{"formula": "Cs₃Ba₂USe₆", "sg": "C2/m", "xc": "r²SCAN+rVV10", "vibrational free energy at 50 K [meV/atom]": 16, "vibrational free energy at 100 K [meV/atom]": 8, "vibrational free energy at 200 K [meV/atom]": -24, "vibrational free energy at 298 K [meV/atom]": -67, "vibrational free energy at 600 K [meV/atom]": -246, "vibrational free energy at 1000 K [meV/atom]": -542}
{"formula": "Sc3CuO", "sg": "Cmcm", "xc": "DFT-r2SCAN", "vibrational free energy at 50 K [meV/atom]": 41, "vibrational free energy at 100 K [meV/atom]": 39, "vibrational free energy at 200 K [meV/atom]": 25, "vibrational free energy at 298 K [meV/atom]": 2, "vibrational free energy at 600 K [meV/atom]": -111, "vibrational free energy at 1000 K [meV/atom]": -319}
{"formula": "RhSi₂O(PO₄)₃", "sg": "P321", "xc": "DFT-r2SCAN", "vibrational free energy at 50 K [meV/atom]": 103, "vibrational free energy at 100 K [meV/atom]": 102, "vibrational free energy at 200 K [meV/atom]": 95, "vibrational free energy at 298 K [meV/atom]": 84, "vibrational free energy at 600 K [meV/atom]": 18, "vibrational free energy at 1000 K [meV/atom]": -119}
{"formula": "low clinoenstatite MgSiO₃", "xc": "DFT-r2SCAN", "vibrational free energy at 50 K [meV/atom]": 93, "vibrational free energy at 100 K [meV/atom]": 92, "vibrational free energy at 200 K [meV/atom]": 88, "vibrational free energy at 298 K [meV/atom]": 77, "vibrational free energy at 600 K [meV/atom]": 14, "vibrational free energy at 1000 K [meV/atom]": -121}
{"formula": "RbAg₂FeV₂O₈", "sg": "P3̄", "xc": "r²SCAN+U", "vibrational free energy at 50 K [meV/atom]": 60, "vibrational free energy at 100 K [meV/atom]": 57, "vibrational free energy at 200 K [meV/atom]": 43, "vibrational free energy at 298 K [meV/atom]": 21, "vibrational free energy at 600 K [meV/atom]": -83, "vibrational free energy at 1000 K [meV/atom]": -278}
{"formula": "MgNi₃C", "sg": "Pm3̄m", "xc": "DFT-r2SCAN", "vibrational free energy at 50 K [meV/atom]": 49, "vibrational free energy at 100 K [meV/atom]": 46, "vibrational free energy at 200 K [meV/atom]": 30, "vibrational free energy at 298 K [meV/atom]": 6, "vibrational free energy at 600 K [meV/atom]": -107, "vibrational free energy at 1000 K [meV/atom]": -315}
{"formula": "Sr2RhF7", "sg": "P21/c", "xc": "DFT-r2SCAN", "vibrational free energy at 50 K [meV/atom]": 48, "vibrational free energy at 100 K [meV/atom]": 45, "vibrational free energy at 200 K [meV/atom]": 31, "vibrational free energy at 298 K [meV/atom]": 8, "vibrational free energy at 600 K [meV/atom]": -101, "vibrational free energy at 1000 K [meV/atom]": -304}
{"formula": "CsCuNpS₃", "sg": "Cmcm", "xc": "r²SCAN+rVV10", "vibrational free energy at 50 K [meV/atom]": 30, "vibrational free energy at 100 K [meV/atom]": 25, "vibrational free energy at 200 K [meV/atom]": 4, "vibrational free energy at 298 K [meV/atom]": -28, "vibrational free energy at 600 K [meV/atom]": -168, "vibrational free energy at 1000 K [meV/atom]": -414}
{"formula": "Ba₂GaSnP", "sg": "P2₁/m", "xc": "r²SCAN+rVV10", "vibrational free energy at 50 K [meV/atom]": 22, "vibrational free energy at 100 K [meV/atom]": 15, "vibrational free energy at 200 K [meV/atom]": -13, "vibrational free energy at 298 K [meV/atom]": -52, "vibrational free energy at 600 K [meV/atom]": -216, "vibrational free energy at 1000 K [meV/atom]": -493}
{"formula": "BaSm₂PtO₅", "sg": "P4/mbm", "xc": "DFT-r2SCAN", "vibrational free energy at 50 K [meV/atom]": 50, "vibrational free energy at 100 K [meV/atom]": 47, "vibrational free energy at 200 K [meV/atom]": 33, "vibrational free energy at 298 K [meV/atom]": 10, "vibrational free energy at 600 K [meV/atom]": -100, "vibrational free energy at 1000 K [meV/atom]": -303}
{"formula": "ordered Rb₀.₅K₀.₅BH₄", "sg": "R3̄m", "xc": "DFT-r2SCAN", "vibrational free energy at 50 K [meV/atom]": 178, "vibrational free energy at 100 K [meV/atom]": 176, "vibrational free energy at 200 K [meV/atom]": 167, "vibrational free energy at 298 K [meV/atom]": 154, "vibrational free energy at 600 K [meV/atom]": 88, "vibrational free energy at 1000 K [meV/atom]": -37}
{"formula": "double perovskite La₂ZnRhO₆", "xc": "DFT-r2SCAN", "vibrational free energy at 50 K [meV/atom]": 55, "vibrational free energy at 100 K [meV/atom]": 53, "vibrational free energy at 200 K [meV/atom]": 41, "vibrational free energy at 298 K [meV/atom]": 21, "vibrational free energy at 600 K [meV/atom]": -77, "vibrational free energy at 1000 K [meV/atom]": -266}
{"formula": "SnGeO4", "sg": "Cmmm", "xc": "DFT-r2SCAN", "vibrational free energy at 50 K [meV/atom]": 76, "vibrational free energy at 100 K [meV/atom]": 76, "vibrational free energy at 200 K [meV/atom]": 69, "vibrational free energy at 298 K [meV/atom]": 56, "vibrational free energy at 600 K [meV/atom]": -18, "vibrational free energy at 1000 K [meV/atom]": -170}
{"formula": "CaFeOSe", "sg": "Cmc2₁", "xc": "DFT-r2SCAN", "vibrational free energy at 50 K [meV/atom]": 42, "vibrational free energy at 100 K [meV/atom]": 39, "vibrational free energy at 200 K [meV/atom]": 23, "vibrational free energy at 298 K [meV/atom]": -3, "vibrational free energy at 600 K [meV/atom]": -122, "vibrational free energy at 1000 K [meV/atom]": -338}
{"formula": "ZnAlSbTe", "sg": "R3m", "xc": "r²SCAN+rVV10", "vibrational free energy at 50 K [meV/atom]": 30, "vibrational free energy at 100 K [meV/atom]": 24, "vibrational free energy at 200 K [meV/atom]": 2, "vibrational free energy at 298 K [meV/atom]": -31, "vibrational free energy at 600 K [meV/atom]": -175, "vibrational free energy at 1000 K [meV/atom]": -424}
{"formula": "ordered Mg₀.₈₇₅Cd₀.₀₆₂₅Zn₀.₀₆₂₅O", "sg": "P4/mmm", "xc": "DFT-r2SCAN", "vibrational free energy at 50 K [meV/atom]": 69, "vibrational free energy at 100 K [meV/atom]": 69, "vibrational free energy at 200 K [meV/atom]": 64, "vibrational free energy at 298 K [meV/atom]": 51, "vibrational free energy at 600 K [meV/atom]": -22, "vibrational free energy at 1000 K [meV/atom]": -175}
{"formula": "AgScSnSe₄", "sg": "Imma", "xc": "r²SCAN+rVV10", "vibrational free energy at 50 K [meV/atom]": 24, "vibrational free energy at 100 K [meV/atom]": 19, "vibrational free energy at 200 K [meV/atom]": -5, "vibrational free energy at 298 K [meV/atom]": -41, "vibrational free energy at 600 K [meV/atom]": -193, "vibrational free energy at 1000 K [meV/atom]": -455}
{"formula": "RbTmO2", "sg": "R-3m", "xc": "DFT-r2SCAN", "vibrational free energy at 50 K [meV/atom]": 45, "vibrational free energy at 100 K [meV/atom]": 42, "vibrational free energy at 200 K [meV/atom]": 27, "vibrational free energy at 298 K [meV/atom]": 3, "vibrational free energy at 600 K [meV/atom]": -111, "vibrational free energy at 1000 K [meV/atom]": -320}
{"formula": "NaTbS₂", "sg": "R3̄m", "xc": "DFT-r2SCAN", "vibrational free energy at 50 K [meV/atom]": 33, "vibrational free energy at 100 K [meV/atom]": 29, "vibrational free energy at 200 K [meV/atom]": 12, "vibrational free energy at 298 K [meV/atom]": -17, "vibrational free energy at 600 K [meV/atom]": -146, "vibrational free energy at 1000 K [meV/atom]": -377}
{"formula": "YSiF7", "sg": "P21", "xc": "DFT-r2SCAN", "vibrational free energy at 50 K [meV/atom]": 66, "vibrational free energy at 100 K [meV/atom]": 65, "vibrational free energy at 200 K [meV/atom]": 56, "vibrational free energy at 298 K [meV/atom]": 39, "vibrational free energy at 600 K [meV/atom]": -48, "vibrational free energy at 1000 K [meV/atom]": -218}
{"formula": "Lu₂(SO₄)₃", "sg": "R3̄c", "xc": "DFT-r2SCAN", "vibrational free energy at 50 K [meV/atom]": 91, "vibrational free energy at 100 K [meV/atom]": 89, "vibrational free energy at 200 K [meV/atom]": 77, "vibrational free energy at 298 K [meV/atom]": 58, "vibrational free energy at 600 K [meV/atom]": -29, "vibrational free energy at 1000 K [meV/atom]": -196}
{"formula": "ordered In₁.₅Ga₀.₅O₃", "sg": "Ia3̄", "xc": "DFT-r2SCAN", "vibrational free energy at 50 K [meV/atom]": 63, "vibrational free energy at 100 K [meV/atom]": 61, "vibrational free energy at 200 K [meV/atom]": 52, "vibrational free energy at 298 K [meV/atom]": 36, "vibrational free energy at 600 K [meV/atom]": -51, "vibrational free energy at 1000 K [meV/atom]": -223}
{"formula": "BiMgVO5", "sg": "P21/c", "xc": "DFT-r2SCAN", "vibrational free energy at 50 K [meV/atom]": 68, "vibrational free energy at 100 K [meV/atom]": 66, "vibrational free energy at 200 K [meV/atom]": 56, "vibrational free energy at 298 K [meV/atom]": 39, "vibrational free energy at 600 K [meV/atom]": -51, "vibrational free energy at 1000 K [meV/atom]": -224}
{"formula": "AgGaSiSe₄", "sg": "I4̄", "xc": "r²SCAN+rVV10", "vibrational free energy at 50 K [meV/atom]": 31, "vibrational free energy at 100 K [meV/atom]": 26, "vibrational free energy at 200 K [meV/atom]": 4, "vibrational free energy at 298 K [meV/atom]": -29, "vibrational free energy at 600 K [meV/atom]": -172, "vibrational free energy at 1000 K [meV/atom]": -420}